Formula	Space group	Functional	Remark	Excess enthalpy over a mechanical mixture of I-4 InB4PSb4 and I-4 InB4PAs4 [meV/atom]
InB4PSb3As	P1	HSE06	doubtful: it includes the strain energy of another functional's geometry	18.38